Computed values

According to PBEsol + Kubo-Greenwood, randomly distributed substitutional O on N sites in cubic titanium nitride (Fm-3m) (N-site fraction 24%, overall site fraction 12.0/100, no phonons, direction-averaged) (remark: not checked against measurements) has a ρ<sub>0</sub> of 35.0 μΩ-cm and a ρ<sub>res</sub>/c (c = defect concentration) of 2.9 μΩ cm per % of sites. According to ωB97X-D3(BJ), gaseous GeEt2⁻ (doublet, anion of: diethylgermanium) has a distance from the germanium centre to a ligand carbon atom of 2.050 Å and a C-Ge-C bond angle of 94 degrees. According to r2SCAN-D4//ωB97X-D3(BJ), the gas-phase dissociative electron attachment e⁻ + CNMe → NMe + C⁻ (parent molecule: methyl isocyanide) (remark: not checked against measurements) has a reaction threshold energy from thermochemistry at 0 K of 6.97 eV. According to CCSD(T) with measured sublimation enthalpies and rev-vdW-DF2's formation energy of the solid, the reaction 2 RuCl4(g) + 17/3 SiH3N(CH3)2(g) → Ru2Si3(s) + 8/3 SiHCl3(g) + 17/3 CH3NCH2(g) + 10 H2(g) has an enthalpy of reaction at 298 K of -8.40 eV. At the PBEsol level, Ca-Zr co-doped wurtzite Al<sub>0.75</sub>Sc<sub>0.25</sub>N with 2.08% Ca and 2.08% Zr on the cation sites (zero stress, single Al<sub>34</sub>Sc<sub>12</sub>ZrCaN<sub>48</sub> SQS, monodomain state) (remark: the same calculation in r2SCAN+rVV10 missed its lab check) shows a piezoelectric coefficient d<sub>33</sub> of 19.3 pm/V, a piezoelectric coefficient d<sub>31</sub> of -7.2 pm/V, a piezoelectric coefficient d<sub>15</sub> of -3.3 pm/V and a thin-film piezoelectric coefficient d33,f along c, substrate-clamped of 10.84 pm/V. According to scalar-relativistic PBE0, a neutral Ga atom interacting with a neutral Tc atom in vacuum (lowest state found, E(AB) − E(A) − E(B)) (remark: not checked against measurements) has an interaction energy at a separation of 0.7 Å of 603.4 eV, an interaction energy at a separation of 0.8 Å of 358.7 eV, an interaction energy at a separation of 0.9 Å of 223.0 eV, an interaction energy at a separation of 1 Å of 141.4 eV, an interaction energy at a separation of 1.1 Å of 90.30 eV and an interaction energy at a separation of 1.2 Å of 58.02 eV. According to r2SCAN+rVV10, monoclinic (P21/c) HfO2 with La on 12.5% of the cation sites and F on 6.25% of the anion sites (stress-free, one quasi-random Hf28La4O60F4 cell) has an ECN of La of 6.8, a mean bond length around La of 2.377 Å, an ECN of Hf of 6.6, a mean bond length around Hf of 2.129 Å, an ECN of O of 3.3 and a mean bond length around O of 2.141 Å. According to rev-vdW-DF2//r2SCAN+rVV10, the reaction O-H* + Si2H6 → O-SiH3* + SiH4 (first ligand exchange) on hydroxylated (101) surface of α-cristobalite SiO<sub>2</sub>, 4.9 OH nm⁻², all single silanols (1.63 nm² surface cell) (remark: not checked against measurements) has an adsorption energy prior to reaction, negative for binding of -0.31 eV, a ΔE<sub>rxn</sub> from the separated reactants to the separated products of -0.94 eV, a pre-desorption reaction energy, from separated reactants to adsorbed products of -1.15 eV and a ΔE<sub>des</sub> of the gaseous product of 0.21 eV. According to PBE0-D3(BJ), the gas-phase reaction Hf(N(CH3)2)3Cp → Hf(CH3NCH2)(N(CH3)2)Cp + HN(CH3)2 (remark: the same calculation in ωB97M-V missed its lab check on main-group barriers; the saddle lies below the separated products) has an enthalpy of activation at 298 K for a single step of 126.2 kJ mol⁻¹ and an activation entropy of an individual reaction step at 298 K and 1 bar of -21 J/(mol K). At the LAK + Boltzmann transport with a constant mean free path level, orthorhombic CoGe<sub>2</sub>Lu (Cmcm) (r2SCAN-relaxed structure, a < c < b) (remark: the same calculation in r2SCAN missed its lab check; so anisotropic that a polycrystal's value can lie far from the mean) shows an ordinary R<sub>H</sub> at 295 K (H ∥ a, low-field limit, negative if electron-like) of 2.75 ×10⁻¹⁰ m³/C, a weak-field ordinary Hall coefficient at 295 K with the magnetic field along the b axis of 0.320 ×10⁻¹⁰ m³/C, an ordinary Hall resistivity per unit field ρ<sub>H</sub>/B at 295 K for weak B along c (negative for electron-like conduction) of 1.82 ×10⁻¹⁰ m³/C and a direction-averaged initial slope dρ_H/dB of the ordinary Hall resistivity at 295 K (negative if electron-like) of 1.63 ×10⁻¹⁰ m³/C. According to rev-vdW-DF2, an ordered monolayer of the carboxylic acid C13H26O2 (R-COOH → RCOO* + ½ H2, R = dodecyl) on bare Ag(111) (3.97 molecules per nm², 2 per cell) (remark: this kind of calculation missed its lab check) has a SAM thickness (uncoated surface's top atom to molecules' top atom, H atoms excluded) of 13.5 Å. According to RPBE on r2SCAN+rVV10 geometries, one Sr atom on free-standing pristine graphene (remark: not checked against measurements; assumes that the spin changes freely) has a permeation barrier across the sheet, referenced to the landing site of 12.07 eV. According to HSE06-D3(BJ)//r2SCAN+rVV10, the reaction MoCl5 → MoCl4* + Cl* at a full inhibitor layer of butylsilane (bound by SiH3(nBu) + H* → SiC4H11* + H2; 2.7 per nm²), less one molecule per cell, on amorphous Al<sub>2</sub>O<sub>3</sub> with 7.2 OH/nm² (1.11 nm² supercell) (remark: not checked against measurements; in the adsorbed product the ligand only bridges to the surface; one patch of a glass that a learned potential made; the slab has a lower form) has an energy change of reaction from isolated reactants to adsorbed products of -1.27 eV. According to RPBE on r2SCAN geometries, vacancy-mediated Zn diffusion in tetragonal titanium trialuminide (I4/mmm) (substitutional on the Al site, paired with V_Al) (remark: not checked against measurements; an upper bound; activation energies built on it missed their lab check) has an E<sub>m</sub> in the (001) plane of 0.92 eV, an upper bound on the migration barrier for three-dimensional diffusion of 1.29 eV and an energy of the highest solute–vacancy exchange transition state above the lowest-energy solute–vacancy pair of 0.89 eV. At the r2SCAN level, an K atom inserted into amorphous ZrSiO<sub>4</sub> (charge state q = +1, arithmetic mean over cells) (remark: a learned potential made the glass) shows a Bader charge of K in the initial-state minimum before the hop of 0.89 e, a total magnetization at the starting point of the migration path of 0 Bohr magnetons, a shortest interatomic distance to K in the initial state of migration of 2.62 Å and a distortion energy of the amorphous matrix in the initial state of migration of 0.29 eV. At the HSE06 level, an O vacancy in amorphous In-Ga-Zn oxide (In:Ga:Zn = 1:1:4) (mean over sites) (remark: a learned potential made the glass; not checked against measurements) shows a lowest vacancy hopping barrier for a single hop in the +2 charge state of 0.63 eV.